DFT results

rVV10 run on GaCl (space group C2/m) finished: mean atomic volume = 27.3 Å³/atom
DFT-PBEsol run on CdZnHgMgS4 (space group Cm) finished: mean atomic volume = 22.9 Å³/atom
DFT-r2SCAN run on ZrTi2CrN4 (space group R3m) finished: mean atomic volume = 10.0 Å³/atom
DFT-r2SCAN run on Al3PtTa2 (space group P63/mmc) finished: mean atomic volume = 15.4 Å³/atom